Computed values

According to DFT-HSE06, Hf at the Si position next to a vacant O site in low quartz (silicon dioxide) (charge +1, spin 1/2, about C1 symmetry, nucleus: O with 2 Si at 1.59 to 1.64 Å, 1.59 Å from the atom with the most spin) (remark: this charge is never the stable one) has a ¹⁷O hyperfine coupling (A_xx + A_yy + A_zz)/3 of -52.6 MHz, an A_dip(¹⁷O) (A∥ = A_iso + 2A_dip) of -9.78 MHz, a ¹⁷O nuclear quadrupole coupling e²Qq/h of -5.09 MHz, an electric field gradient asymmetry parameter of 0.14, a Voronoi spin population of the atom of 0.065 electrons and a site-projected net spin of s character (PAW sphere) of 0.006 electrons.
According to r2SCAN on HSE06 geometries, an Au interstitial in m-hafnium dioxide (charge +2, spin 1/2, about Ci symmetry, nucleus: O with 3 Hf at 2.02 to 2.12 Å, 4.69 Å from the atom with the most spin, mean of 2 alike) (remark: this charge is never the stable one; in a test radical the isotropic part was over 25% off the all-electron value) has a ¹⁷O hyperfine coupling (A_xx + A_yy + A_zz)/3 of -2.17 MHz and an A_dip(¹⁷O) (A∥ = A_iso + 2A_dip) of -1.05 MHz.